Compound  System  Functional  Remark  Result
bare, unpassivated (100) TiN  N atom (bonded to 2 C and Si, and to Ti of the surface) of intact adsorbed SiMe3(NMe2), adsorption density 0.86 nm⁻²  r2SCAN ΔSCF on r2SCAN+rVV10 geometries  not checked against measurements  initial-state contribution to the N 1s core-level shift relative to N bonded to 2 C and Si in gas-phase SiMe3(NMe2), with the work function of the adsorbate-free surface added 1.56 eV
bare Ru(0001)  N atom (bonded to 2 C and Ta; one of 2 alike) of intact adsorbed Ta(NMe2)5, coverage 0.99 per nm²  r2SCAN ΔSCF on r2SCAN+rVV10 geometries  not checked against measurements; at best metastable, as a reacted form is lower  initial-state part of the N 1s shift (relative to N bonded to 2 C and Ta in gaseous Ta(NMe2)5, 1.44, 1.45 and 2.03 Å from its heavy neighbours, after adding the adsorbate-free surface's work function) 1.85 eV
H-terminated Si(100)-(2×1) (one H per dimer atom)  N atom (in FN; bonded to F, and to 2 Si of the surface) of reacted NF3 (split into FN (on Si) and 2 × F (on Si)), adsorption density 0.85 nm⁻²  r2SCAN ΔSCF on r2SCAN+rVV10 geometries  not checked against measurements; other products may be lower  initial-state contribution to the N 1s core-level shift relative to N bonded to 3 F in gas-phase NF3 -6.35 eV